DFT results

[GAM] Y3Ge2 (100) surface (P4/mbm), 3.8 Å thick: work function = 3.01 eV
[HSE06] BaNi3 (P63/mmc), (10-10) surface, 10.6 Å film (remark: doubtful): work function = 2.78 eV
[WC] MgSc2Pd3 (P-3m1), (10-10) surface, 7.9 Å film: work function = 3.19 eV
[r²SCAN] La2C2O, (010) slab, roughly 9 angstroms thick, using the ordered phase's crystallographic axes: work function = 2.02 eV
[v2-sregTM] InScO (10-11) surface (R-3m), 11.8 Å thick: work function = 3.51 eV
[HISS] Fe3Si4 (010) surface (C2/m), 9.0 Å thick (remark: doubtful): work function = 4.45 eV
[optPBE-vdW] In2CoNiSb2, (11-20) film, about 9 Å thick ({110} on the underlying cubic axes), with Cu for the outermost Co: work function = 4.47 eV
[PBEsol] Si3C (11-20) surface (P-6m2), 5.1 Å thick: work function = 4.99 eV
[AM05] Cu2Co5 (100) surface (Immm), 4.9 Å thick: work function = 4.20 eV
[HSEsol] GaPdMg (10-10) surface (P-62m), 8.5 Å thick: work function = 4.30 eV
[LDA] ZnIrY (100) surface (Cmcm), 4.1 Å thick (remark: doubtful): work function = 2.92 eV
[r²SCAN] ZrKTe2, (11-20) slab, about 8 Å thick, orientation given in the ordered crystal's axes, with rubidium in place of the outermost potassium: work function = 3.09 eV